When V2(HPO4)3(PO4) in #1 is calculated with r2SCAN+U, the net magnetization is 0.04 μ_B/atom.
When BaPd2Zn3 in #63 is calculated with r2SCAN, the C_abs/V of a small sphere in water (400–700 nm) is 23 μm²/μm³ and the C_abs/V of a small sphere in water (700–1350 nm) is 5.6 μm²/μm³.